crystal  symmetry  case  theory  remark  result
diamond cubic Si  -  Zn–Al complex (ZnSi–AlSi), charge 0, spin 1/2, about Cs symmetry, nucleus: Si with 3 Si at 2.34 to 2.37 Å and 1 Al at 2.41 Å, 4.52 Å from the atom with the most spin, mean of 2 alike  PBEsol on HSE06 geometries  the cell is far too small for this state  net unpaired spin inside the atomic Voronoi polyhedron 0.021 electrons
4H-CSi  -  interstitial C (C_i), 4H polytype, charge -1, spin 1/2, about Cs symmetry, nucleus: C with 4 Si at 1.86 to 1.89 Å, 2.79 Å from the atom with the most spin, mean of 2 alike  r2SCAN on HSE06 geometries  -  net unpaired spin inside the atomic Voronoi polyhedron 0.024 electrons
quartz (O2Si)  #154  vacant O site (VO), charge -1, spin 1/2, about C1 symmetry, nucleus: Si with 3 O at 1.67 to 1.70 Å and 1 Si at 2.43 Å, with the most spin  DFT-HSE06  a lower, rearranged state exists  net unpaired spin inside the atomic Voronoi polyhedron 0.379 electrons; net s-electron spin within the atom's projector augmented-wave sphere 0.070 electrons; atomic p spin population ρ_p (PAW sphere) 0.077 electrons; integrated d spin density inside the atomic PAW sphere 0.019 electrons
baddeleyite-type HfO2  -  Ni interstitial defect (Ni_i), charge +1, spin 1/2, about Ci symmetry, nucleus: Hf with 7 O at 2.08 to 2.24 Å and 1 Ni at 2.48 Å, 2.48 Å from the atom with the most spin, mean of 2 alike  DFT-HSE06  -  net unpaired spin inside the atomic Voronoi polyhedron -0.013 electrons; atomic p spin population ρ_p (PAW sphere) -0.001 electrons; integrated d spin density inside the atomic PAW sphere -0.011 electrons
β-N4Si3  -  Pt interstitial defect (Pt_i), charge +1, spin 1/2, about Ci symmetry, nucleus: Si with 4 N at 1.71 to 1.77 Å, 2.82 Å from the atom with the most spin, mean of 2 alike  r2SCAN on HSE06 geometries  -  net unpaired spin inside the atomic Voronoi polyhedron -0.002 electrons